{"formula": "LaBiAl2O6 (lanthanum bismuth aluminum oxide)", "sg": "R32, #155", "case": "+1.5% biaxial strain in the (0001) plane, other dimensions held", "xc": "PBE", "reciprocal of the direction-averaged inverse hole effective mass [m₀]": 1.812, "E_strained − E_unstrained [meV atom⁻¹]": 6.380, "average in-plane stress (σxx + σyy)/2 (tensile > 0) [GPa]": 6.371}
{"formula": "TiNiSi", "sg": "F-43m", "xc": "PBE", "reciprocal of the direction-averaged inverse hole effective mass [m₀]": 1.103}
{"formula": "cubic perovskite potassium cadmium fluoride", "case": "at 12 GPa", "xc": "LDA", "remark": "doubtful", "reciprocal of the direction-averaged inverse hole effective mass [m₀]": 0.845}
{"formula": "Pb2TeSe5", "sg": "C2/c, #15", "xc": "PBE", "remark": "doubtful: the gap is so narrow that the bands may be inverted", "reciprocal of the direction-averaged inverse hole effective mass [m₀]": 0.390}
{"formula": "In2Ga2AlP5 (indium gallium aluminum phosphide)", "sg": "R3m, #160", "case": "at 1 GPa", "xc": "SCAN", "reciprocal of the direction-averaged inverse hole effective mass [m₀]": 0.252}
{"formula": "Na3Li2F5 (sodium lithium fluoride)", "sg": "R-3m, #166", "case": "+4.5% uniaxial strain along [0001]", "xc": "PBEsol", "remark": "doubtful", "reciprocal of the direction-averaged inverse hole effective mass [m₀]": 2.658}
{"formula": "PbGe4Se3Te2", "sg": "R3m, #160", "xc": "optB88-vdW", "reciprocal of the direction-averaged inverse hole effective mass [m₀]": 0.342}
{"formula": "strontium zirconate", "sg": "Cm, #8", "case": "on the lattice of CaZrO3", "xc": "GLLB-SC", "reciprocal of the direction-averaged inverse hole effective mass [m₀]": 4.074}
{"formula": "vacancy-ordered double perovskite Cs2SnCl6", "sg": "Fm-3m", "case": "+2.4% uniaxial strain along [001], other dimensions held", "xc": "PBEsol", "remark": "doubtful", "reciprocal of the direction-averaged inverse hole effective mass [m₀]": 1.704}
{"formula": "SrPbHf2O6 (strontium lead hafnium oxide)", "sg": "P4/mmm, #123", "xc": "SCAN", "remark": "doubtful", "reciprocal of the direction-averaged inverse hole effective mass [m₀]": 1.491}
{"formula": "Sc2AlN3 (scandium aluminum nitride)", "sg": "C2/m, #12", "xc": "PBEsol", "reciprocal of the direction-averaged inverse hole effective mass [m₀]": 0.439}
{"formula": "WMoO6 (tungsten molybdenum oxide)", "sg": "P4cc, #103", "case": "-0.75% biaxial strain in the (001) plane", "xc": "PBEsol", "remark": "doubtful", "reciprocal of the direction-averaged inverse hole effective mass [m₀]": 1.821}
{"formula": "W3MoO12 (tungsten molybdenum oxide)", "sg": "Pmm2, #25", "case": "-1.5% uniaxial strain along [001]", "xc": "PBEsol", "remark": "doubtful", "reciprocal of the direction-averaged inverse hole effective mass [m₀]": 1.646}
{"formula": "BaSrAs4O12", "sg": "P2/m, #10", "xc": "RPBE", "reciprocal of the direction-averaged inverse hole effective mass [m₀]": 2.474}
{"formula": "indium(III) bromide", "sg": "R-3c, #167", "xc": "revTPSS", "reciprocal of the direction-averaged inverse hole effective mass [m₀]": 0.689}
{"formula": "Y2TaAsO8", "sg": "Cm, #8", "case": "-3% biaxial strain in the (100) plane", "xc": "PBE", "remark": "doubtful", "reciprocal of the direction-averaged inverse hole effective mass [m₀]": 3.804}
{"formula": "RbLiFBr", "sg": "R3m, #160", "xc": "RPBE", "remark": "doubtful", "reciprocal of the direction-averaged inverse hole effective mass [m₀]": 1.613}
{"formula": "AgLuO2", "sg": "R-3m", "xc": "PBEsol", "reciprocal of the direction-averaged inverse hole effective mass [m₀]": 1.142}
{"formula": "GaAlAs2 (gallium aluminum arsenide)", "sg": "Cm, #8", "xc": "PBEsol", "reciprocal of the direction-averaged inverse hole effective mass [m₀]": 0.177}
{"formula": "InGa3Se2S2", "sg": "P3m1, #156", "xc": "optB86b-vdW", "reciprocal of the direction-averaged inverse hole effective mass [m₀]": 0.279}
{"formula": "Ba2SrTi3O9 (barium strontium titanium oxide)", "sg": "Cmmm, #65", "case": "at 16 GPa", "xc": "r²SCAN", "remark": "doubtful", "reciprocal of the direction-averaged inverse hole effective mass [m₀]": 1.123}
{"formula": "InScO3 (indium scandium oxide)", "sg": "R3m, #160", "xc": "WC", "reciprocal of the direction-averaged inverse hole effective mass [m₀]": 0.688}
{"formula": "Li2HfWO6", "sg": "R3", "case": "-4.5% uniaxial strain along [0001], other dimensions held", "xc": "PBE", "remark": "doubtful", "reciprocal of the direction-averaged inverse hole effective mass [m₀]": 3.342}
{"formula": "cubic PbZrO3", "sg": "Pm-3m", "xc": "revTPSS", "remark": "doubtful", "reciprocal of the direction-averaged inverse hole effective mass [m₀]": 1.559}
{"formula": "BaPbHf2O6", "sg": "P4/mmm", "xc": "vdW-DF", "remark": "doubtful", "reciprocal of the direction-averaged inverse hole effective mass [m₀]": 1.753}
{"formula": "HZO", "sg": "Pmmn, #59", "case": "+1% uniaxial strain along [100]", "xc": "AM05", "remark": "doubtful", "reciprocal of the direction-averaged inverse hole effective mass [m₀]": 1.129}
{"formula": "Na4AgF3Br2", "sg": "Immm, #71", "xc": "r²SCAN", "remark": "doubtful", "reciprocal of the direction-averaged inverse hole effective mass [m₀]": 0.906}
{"formula": "Ge4SSe3", "sg": "Pm", "case": "-1.6% biaxial strain in the (001) plane", "xc": "rev-vdW-DF2", "remark": "doubtful", "reciprocal of the direction-averaged inverse hole effective mass [m₀]": 0.546}
{"formula": "La2ScAlO6 (lanthanum scandium aluminum oxide)", "sg": "P4/mmm, #123", "xc": "PBE", "remark": "doubtful", "reciprocal of the direction-averaged inverse hole effective mass [m₀]": 1.134}
{"formula": "Sb2O2ClBr", "case": "isolated sheet, +1.2% uniaxial strain in its plane, at right angles to a shortest lattice vector", "xc": "LDA", "reciprocal of the direction-averaged inverse hole effective mass [m₀]": 0.631}
{"formula": "AlBAs2", "sg": "Amm2, #38", "xc": "rVV10", "reciprocal of the direction-averaged inverse hole effective mass [m₀]": 0.714}
{"formula": "y-yttrium disilicate", "case": "-2% uniaxial strain along [100]", "xc": "PBE", "remark": "doubtful", "reciprocal of the direction-averaged inverse hole effective mass [m₀]": 4.190}